formula; space group; system; theory; calculated energy gap between occupied and unoccupied states [eV]
Hg7SeTe6; Cm, No. 8; neutral vacant Hg site (site 3 of 7), 42-atom simulation cell; vdW-DF3-opt2; 0.000